DFT results

| crystal | space group | case | functional | remark | result |
|---|---|---|---|---|---|
| PrHg2 | P6/mmm, no. 191 | - | LDA | not the ground state; doubtful | D(E) averaged from about 0.2 eV below to about 0.2 eV above EF 4.184 states/eV per atom; average Fermi velocity 0.767 10⁵ m/s; near-EF spin polarization 87.78 % |
| Sn2C5Si | P3m1, no. 156 | - | rSCAN | - | D(E) averaged from about 0.2 eV below to about 0.2 eV above EF 0.221 states/eV per atom |
| Nb3Mo3Al2 | Pmm2, no. 25 | +1.6% strain applied along the [100] axis | r2SCAN | - | D(E) averaged from about 0.2 eV below to about 0.2 eV above EF 0.888 states/eV per atom; strain energy Es 3.222 meV/atom; uniaxial stress (+ tensile, − compressive) 4.115 GPa |
| Sc4IrPtGa2 | R-3m, no. 166 | - | PBEsol | - | D(E) averaged from about 0.2 eV below to about 0.2 eV above EF 0.489 states/eV per atom |
| CoPdGe | P3m1, no. 156 | - | PW91 | - | D(E) averaged from about 0.2 eV below to about 0.2 eV above EF 0.879 states/eV per atom; average Fermi velocity 2.813 10⁵ m/s; near-EF spin polarization -30.88 %; maximum site-projected spin moment 1.044 μ_B |
| MgAuGa | P-62m | - | r2SCAN | doubtful | D(E) averaged from about 0.2 eV below to about 0.2 eV above EF 0.253 states/eV per atom |
| HfTi3Si4 | Pm, no. 6 | +2% strain applied along the [010] axis | revPBE | - | D(E) averaged from about 0.2 eV below to about 0.2 eV above EF 0.305 states/eV per atom; strain energy Es 3.562 meV/atom; uniaxial stress (+ tensile, − compressive) 3.643 GPa |
| WSiC2 | P6_3mc, no. 186 | - | PBEsol | - | D(E) averaged from about 0.2 eV below to about 0.2 eV above EF 0.369 states/eV per atom |
| Cu4SbAs | P4mm | +2% uniaxial strain along [100] | PBE | - | D(E) averaged from about 0.2 eV below to about 0.2 eV above EF 0.315 states/eV per atom |
| TaSnS2 | P6_3/mmc, no. 194 | - | PBE | - | D(E) averaged from about 0.2 eV below to about 0.2 eV above EF 0.353 states/eV per atom |
| W7Mo | C2/m | +0.8% uniaxial strain along [010] | PBE | - | D(E) averaged from about 0.2 eV below to about 0.2 eV above EF 0.481 states/eV per atom; strain energy Es 1.091 meV/atom; uniaxial stress (+ tensile, − compressive) 2.821 GPa |
| fluorite-type PtAl2 | - | - | LDA | - | D(E) averaged from about 0.2 eV below to about 0.2 eV above EF 0.389 states/eV per atom; average Fermi velocity 9.973 10⁵ m/s |